[PBEsol] Nb12AlSiSb2 in Fm-3, (331) surface: surface energy = 2.23 J/m2
[phonons alone in PBEsol, at 300 K] L10 TiGa in P4/mmm: mean free path of electrons at 300 K = 6.7 nm
[r2SCAN, of the electrons alone] KPb2SbTe4 in R-3m: birefringence = 1.429, refractive index = 3.981
[r2SCAN, averaged at 300 K] LiGa2SbO6 in Pmn2_1: mean hole mass = 2.53 mₑ
[r2SCAN+rVV10] Ba3SbBr3 in Pm-3m: Fröhlich coupling α of the electrons = 2.35, binding of the electrons' large polaron = 41.4 meV, Fröhlich coupling α of the holes = 2.08, binding of the holes' large polaron = 36.6 meV, mean energy of the longitudinal polar phonons = 17 meV, static permittivity behind the polarons = 10.2
[r2SCAN, from the optical spectrum] Hf3ZrCN3 in Pm-3m: plasma energy of the free electrons = 7.43 eV
[r2SCAN, of the electrons alone, at long wavelengths] ScC2O3 in C2/m: birefringence = 0.265, refractive index = 1.912
[r2SCAN] Na6MgCH4I8 in F-43m: formation energy = -1.11 eV/atom
[PBEsol with the coupling to phonons] ScBeSi in P4/nmm: Sommerfeld coefficient γ = 5.85 mJ/(mol K²)
[r2SCAN+rVV10] CdGaCl5 in I-4: theoretical least direct gap = 3.49 eV
[r2SCAN] Ni4CuInGe in P4/mmm: volume = 13.0 Å³/atom
[r2SCAN] RbBi2F7 in C2/m: volume = 18.6 Å³/atom
[r2SCAN] Sr2DyNbO6 in P2_1/c: formation energy = -3.40 eV/atom
[r2SCAN+rVV10] CdBr2·H2O in Pnma: density = 4.31 g/cm³, energy above competing phases = 30 meV/atom, cohesive energy = 3.00 eV/atom
[r2SCAN] Li4IrH3 in R-3m: formation energy = -0.40 eV/atom
[r2SCAN] KSrPd3Au in R3m: volume = 20.6 Å³/atom
[r2SCAN] Sc2SnC MAX phase: formation energy = -0.79 eV/atom
[r2SCAN] Rb2NaBN2 in I4/mmm: volume = 21.5 Å³/atom
[a learned potential, Reuss's bound at 300 K, on a structure that the potential relaxed and DFT didn't] NaBaLaCl6 in P3: Reuss bulk modulus at 300 K by a learned potential = 35.3 GPa
[r2SCAN+rVV10] Y2IrGe2 in C2/m: magnetic moment = 0.00 μB/atom
[HSE06] Li8N2Te in I4_1md: theoretical least direct gap = 3.57 eV, density = 2.72 g/cm³, energy above competing phases = -31 meV/atom
[r2SCAN+rVV10] silver nitrate (AgNO3) in P-42_1m: formation energy = -0.31 eV/atom [experiment: AgNO3 (Pbca): formation enthalpy = -124.39 kJ/mol, or -0.25784 eV/atom (298.15 K)]
[r2SCAN] TlF in Pmmn: lowest optical vibration = -10 cm⁻¹
[r2SCAN] SrBi2Al2O7 in C2/m: volume = 12.1 Å³/atom